Formula & Case & Functional & Remark & Fermi-level-independent charge state in the band gap of amorphous InGaZn₄O₇ [e] \\
\hline
interstitial F atom in the vicinity of the a-HfO₂/a-InGaZn₄O₇ interface & 0.0 Å into the amorphous InGaZn4O7 from interface 1, bonded to 2 Hf + 1 Zn at charge -1 & HISS & one site in one model; shallow levels aren't counted; includes a wider rearrangement of the stack & -1 \\